First-principles data

formula & space group & case & functional & remark & result \\
\hline
Hf$_{3}$SSe$_{5}$ & P3m1, #156 & As$_{\mathrm{Se}}$ (site 4 of 5), dopant: As, 20% & DFT-LDA & doubtful & net spin moment of the cell 0.045 μB; largest spin moment on one atom 0.021 μB \\
NiN2O6 & Pa-3 & neutral O vacancy, 36-atom cell & DFT (PBE) & - & net spin moment of the cell 8 μB; largest spin moment on one atom 1.584 μB \\
MgSc$_{2}$Se$_{4}$ & I4$_{1}$/amd, #141 & Cl$_{\mathrm{Se}}$, substitution level 1/16 & DFT (PBE) & doubtful & net spin moment of the cell 0.003 μB; largest spin moment on one atom 0.000 μB \\
HfGeO$_{4}$ & Cmmm, #65 & Bi$_{\mathrm{Ge}}$, substitution level 1/4 & hybrid DFT (HSE06) & doubtful & net spin moment of the cell 0.000 μB; largest spin moment on one atom 0.000 μB \\
GaAl$_{3}$O$_{6}$ & R3, #146 & Sn$_{\mathrm{Al}}$ (site 2 of 3), dopant: Sn, 8.33% & DFT-LDA & doubtful: the moment doesn't fit the electron count, so bands are partly filled on this k-mesh & net spin moment of the cell 0.855 μB; largest spin moment on one atom 0.228 μB \\
Al$_{2}$AsSb & P3m1, #156 & As$_{\mathrm{Al}}^{0}$ (site 6 of 6), calculated in a cell of 48 atoms & DFT (PBEsol) & doubtful & net spin moment of the cell 0.172 μB; largest spin moment on one atom 0.023 μB \\
calcite-type InBO$_{3}$ & - & N$_{\mathrm{O}}$, dopant: N, 16.7% & DFT (r2SCAN) & - & net spin moment of the cell 1 μB \\
YF3 & Pm-3m & Hf substituting for Y, 1 in 8 & vdW-DF2 & doubtful: the moment doesn't fit the electron count, so bands are partly filled on this k-mesh & net spin moment of the cell 0.753 μB; largest spin moment on one atom 0.413 μB \\
laitakarite (Bi4Se3) & R-3m & neutral Bi vacancy (next to 6 Se), 28-atom cell & PBE+D3 & doubtful: the moment doesn't fit the electron count, so bands are partly filled on this k-mesh & net spin moment of the cell 0.615 μB; largest spin moment on one atom 0.090 μB \\
InGa3Se2S2 & P3m1 & neutral In vacancy, 32-atom cell & PBE+D3(BJ) & doubtful & net spin moment of the cell 0.331 μB; largest spin moment on one atom 0.053 μB \\
ScZnAlO$_{4}$ & R3m, #160 & Hg$_{\mathrm{Al}}$, substitution level 1/4 & DFT (PBEsol) & doubtful: the moment doesn't fit the electron count, so bands are partly filled on this k-mesh & net spin moment of the cell 0.861 μB; largest spin moment on one atom 0.177 μB \\
layered alpha-LiAlO$_{2}$ & - & V$_{\mathrm{Al}}^{0}$, calculated in a cell of 52 atoms & DFT (PBEsol) & - & net spin moment of the cell 3 μB; largest spin moment on one atom 0.318 μB \\
β-Ge$_{3}$N$_{4}$ & P6$_{3}$/m, #176 & Al$_{\mathrm{Ge}}$, dopant: Al, 16.7% & LAK & doubtful & net spin moment of the cell 0.000 μB; largest spin moment on one atom 0.000 μB \\
B$_{2}$SbAs & R3m, #160 & V$_{\mathrm{B}}^{0}$ (next to 1 As and 3 Sb), calculated in a cell of 32 atoms & LAK & doubtful & net spin moment of the cell 0.259 μB; largest spin moment on one atom 0.079 μB \\
Y$_{3}$Sc$_{4}$InN$_{8}$ & Pmmm, #47 & V$_{\mathrm{Y}}^{0}$ (site 2 of 3), calculated in a cell of 32 atoms & r2SCAN+rVV10 & doubtful: the moment doesn't fit the electron count, so bands are partly filled on this k-mesh & net spin moment of the cell 2.88 μB; largest spin moment on one atom 0.424 μB \\
tetragonal BiOBr & - & V$_{\mathrm{Bi}}^{0}$, calculated in a cell of 24 atoms & r2SCAN+D4 & doubtful & net spin moment of the cell 1.06 μB \\
GeSi5N8 & I-4 & B substituting for Si (site 2 of 2), 1 in 20 & DFT (r2SCAN) & - & net spin moment of the cell 1 μB; largest spin moment on one atom 0.068 μB \\
hexagonal LaCl$_{3}$ & - & S$_{\mathrm{Cl}}$, substitution level 1/18 & DFT (PBEsol) & - & net spin moment of the cell 1 μB; largest spin moment on one atom 0.845 μB \\
orthorhombic perovskite BaTiO$_{3}$ & - & V$_{\mathrm{Ba}}^{0}$, 30-atom supercell at -2.4% (001) epitaxial strain & DFT (PBE) & doubtful: the moment doesn't fit the electron count, so bands are partly filled on this k-mesh & net spin moment of the cell 1.732 μB; largest spin moment on one atom 0.163 μB \\
Mg$_{2}$GeHfO$_{6}$ & R3, #146 & Al$_{\mathrm{Hf}}$, substitution level 1/4 & r2SCAN+D3(BJ)-ATM & - & net spin moment of the cell 1 μB; largest spin moment on one atom 0.137 μB \\
Li$_{4}$SSe & R$\bar{3}$m, #166 & P$_{\mathrm{S}}$, substitution level 1/4 & DFT (PBEsol) & - & net spin moment of the cell 1 μB; largest spin moment on one atom 0.359 μB \\
schafarzikite-type ZnSb$_{2}$O$_{4}$ & - & Mn$_{\mathrm{Zn}}$, substitution level 1/4 & DFT (PBE) & - & net spin moment of the cell 5 μB; largest spin moment on one atom 4.048 μB \\
HfZrSi$_{2}$O$_{8}$ & I$\bar{4}$, #82 & N$_{\mathrm{O}}$ (site 1 of 2), substitution level 1/16 & DFT (PBE) & - & net spin moment of the cell 1 μB \\
ScInAl2O6 & R3 & neutral F interstitial, 40-atom cell & DFT (PBEsol) & - & net spin moment of the cell 1 μB; largest spin moment on one atom 0.108 μB \\
W$_{3}$MoSe$_{4}$Te$_{4}$ & Cm, #8 & Se$_{\mathrm{i}}^{0}$, calculated in a cell of 24 atoms & DFT (PBE) & doubtful: the moment doesn't fit the electron count, so bands are partly filled on this k-mesh & net spin moment of the cell 0.704 μB; largest spin moment on one atom 0.221 μB \\
Mg3ZnO4 & Pm-3m & Al substituting for Zn, 1 in 4 & PBE+D3(BJ) & doubtful & net spin moment of the cell 0.281 μB; largest spin moment on one atom 0.029 μB \\
3R-MoTe$_{2}$ & - & Fe$_{\mathrm{Mo}}$, dopant: Fe, 14.3% & rev-vdW-DF2 & - & net spin moment of the cell 2 μB; largest spin moment on one atom 1.730 μB \\
BaSnO$_{3}$ & Cmmm, #65 & V$_{\mathrm{Ba}}^{0}$, 30-atom supercell at -1.2% (110) epitaxial strain & DFT (r2SCAN) & - & net spin moment of the cell 2 μB; largest spin moment on one atom 0.134 μB \\
SiO$_{2}$ & P3$_{1}$21, #152 & V$_{\mathrm{Si}}^{0}$, calculated in a cell of 27 atoms & DFT-LDA & doubtful: the moment doesn't fit the electron count, so bands are partly filled on this k-mesh & net spin moment of the cell 3.065 μB; largest spin moment on one atom 0.791 μB \\
ZnSiO$_{3}$ & Imm2, #44 & N$_{\mathrm{O}}$ (site 3 of 4), substitution level 1/30 & DFT-LDA & - & net spin moment of the cell 1 μB; largest spin moment on one atom 0.450 μB \\
WMoS$_{4}$ & P$\bar{6}$m2, #187 & Sb$_{\mathrm{Mo}}$, 25% Sb doping, +2.25% biaxial strain in the (0001) plane & DFT (r2SCAN) & doubtful & net spin moment of the cell 0.917 μB \\
CuMnSb & I-4m2 & neutral Cu-on-Sb antisite, 24-atom cell & hybrid DFT (HSE06) & - & net spin moment of the cell 0.070 μB; largest spin moment on one atom 4.342 μB \\